aqueous-phase [Y(SO₄)(H₂O)₇]+, square antiprismatic, singlet, ligand bound by 1 sulfuryl O; ligand, in any protonation state: sulfate by ωB97M-V/SMD//B3LYP-D4 with no outer waters => Wiberg bond order from Y to the ligand's sulfuryl O 0.45, minimum Y–water Wiberg bond order 0.29, WBI_max(Y–OH₂) 0.33